Task: estimate the HSE06 on r2SCAN+rVV10 geometries result for Ca-substituted m-phase Hf0.5Zr0.5O2 (P21/c) with a Ca cation fraction of 3.12% and a compensating O-vacancy fraction of 1.56% (in-plane cell vectors of the polar phase's (001) plane scaled by -3% biaxial strain, own orientation of lowest energy, one special quasi-random Zr16Hf15CaO63 cell) (remark: not checked against measurements).
Answer: calculated VBM–CBM gap (counting any defect levels) 5.28 eV

Q: What does HSE06 on r2SCAN+rVV10 geometries give for rock-salt GaN co-doped with 12.5 at.% Zn and 12.5 at.% Si (cation basis) (zero external stress, random alloy modelled by one Ga36Zn6Si6N48 SQS) (remark: this method missed its lab check)?
A: The calculated VBM–CBM gap (counting any defect levels) is 1.74 eV.

Task: estimate the HSE06 hybrid DFT result for Co-substituted m-phase Hf0.5Zr0.5O2 (P21/c) with a Co cation fraction of 6.25% and a compensating O-vacancy fraction of 3.12% (zero external stress, random alloy modelled by one Hf15Zr15Co2O62 SQS) (remark: not checked against measurements).
Answer: calculated VBM–CBM gap (counting any defect levels) 4.53 eV

Q: What does HSE06 hybrid DFT give for GaN (wurtzite), Ca content 16.7% and Nb content 8.33% of cation sites (zero external stress, random alloy modelled by one Ga36Ca8Nb4N48 SQS) (remark: this method missed its lab check)?
A: The calculated VBM–CBM gap (counting any defect levels) is 2.54 eV.

Task: estimate the HSE06 on r2SCAN+rVV10 geometries result for a CuInP2S6 single layer adopting the CuInP2S6-type lattice (εxx = εyy = -4%, relaxed from a polar configuration, dipole along +z) (remark: not checked against measurements).
Answer: calculated VBM–CBM gap 3.03 eV

Task: estimate the r2SCAN meta-GGA result for Ba-substituted m-phase HfO2 (P21/c) with a Ba cation fraction of 3.12% and a compensating O-vacancy fraction of 1.56% (zero external stress, random alloy modelled by one Hf31BaO63 SQS) (remark: not checked against measurements).
Answer: calculated VBM–CBM gap (counting any defect levels) 4.58 eV

Task: estimate the HSE06 on r2SCAN+rVV10 geometries result for rock-salt Al0.67Sc0.33N co-doped with 8.33 at.% Mg and 8.33 at.% Hf (cation basis) (zero external stress, random alloy modelled by one Al24Sc16Hf4Mg4N48 SQS) (remark: this method missed its lab check).
Answer: calculated VBM–CBM gap (counting any defect levels) 1.99 eV

Q: What does HSE06 on r2SCAN+rVV10 geometries give for monoclinic Hf0.5Zr0.5O2 (P21/c) (in-plane cell vectors of the polar phase's (011) plane scaled by -3% biaxial strain, own orientation of lowest energy, one special quasi-random Hf16Zr16O64 cell) (remark: not checked against measurements)?
A: The calculated VBM–CBM gap is 5.62 eV.

Q: What does HSE06 on r2SCAN+rVV10 geometries give for a 180° domain wall of (010) orientation in HfO2 in its polar orthorhombic Pca2_1 structure (with the tetragonal pattern kept and the polar layers in register, under -3% biaxial strain normal to the polar axis) (remark: not checked against measurements)?
A: The calculated VBM–CBM gap (of a single domain, on the supercell's k-mesh) is 6.05 eV, the calculated VBM–CBM gap (with the walls, on the supercell's k-mesh) is 5.92 eV, the upward shift of the valence band top from its single-domain position is 0.16 eV and the ΔEc relative to a single domain is 0.04 eV.

Task: estimate the r2SCAN+rVV10 result for wurtzite-structure AlN with 41.7% of its cation sites occupied by Sc ((0001) film, +2% epitaxial strain, one Al28Sc20N48 SQS supercell) (remark: the same calculation in HSE06 missed its lab check).
Answer: calculated VBM–CBM gap (counting any defect levels) 2.82 eV

Q: What does HSE06 on r2SCAN+rVV10 geometries give for wurtzite-structure Al0.67Sc0.33N with 16.7% of its cation sites occupied by Y (no applied stress, one quasirandom Al24Sc16Y8N48 supercell, lowest-energy route found for polarity inversion of 48 f.u., path unconstrained)?
A: The calculated VBM–CBM gap (at the transition state) is 3.07 eV.

Task: estimate the HSE06 on r2SCAN+rVV10 geometries result for wurtzite-structure GaN with 37.5% of its cation sites occupied by Sc (zero external stress, random alloy modelled by one Ga30Sc18N48 SQS) (remark: this method missed its lab check).
Answer: calculated VBM–CBM gap (counting any defect levels) 3.77 eV

Q: What does HSE06 on r2SCAN+rVV10 geometries give for wurtzite-structure Al0.67Sc0.33N with 8.33% of its cation sites occupied by Ga ((0001) film, +3% biaxial strain, Al28Sc16Ga4N48 SQS cell, homogeneous polarization switching via the h-BN-like structure)?
A: The calculated VBM–CBM gap (at the transition state) is 2.71 eV.

Task: estimate the HSE06 hybrid DFT result for polar o-ZrO2 with 9.38% of the cations replaced by Cd and 4.69% of the O sites left vacant as compensation (zero external stress, random alloy modelled by one Zr29Cd3O61 SQS) (remark: not checked against measurements; the polar phase is strongly distorted).
Answer: calculated VBM–CBM gap (counting any defect levels) 4.89 eV

Task: estimate the HSE06 on r2SCAN+rVV10 geometries result for polar orthorhombic (Pca21) HfO2 with Ce on 6.25% of the cation sites ((111) film at +3% biaxial strain, one quasi-random Hf30Ce2O64 cell, uniform polarization reversal through the tetragonal structure) (remark: the tetragonal structure is distorted).
Answer: calculated VBM–CBM gap (at the transition state) 3.92 eV

Task: estimate the HSE06 on r2SCAN+rVV10 geometries result for polar o-Hf0.5Zr0.5O2 with 6.25% of the cations replaced by Y and 1.56% of the O sites left vacant as compensation ((001)-oriented film at 0% biaxial strain, single Hf15Zr15Y2O63 special quasirandom structure, lowest unconstrained polarization-switching path found for 32 formula units).
Answer: calculated VBM–CBM gap (at the transition state) 5.23 eV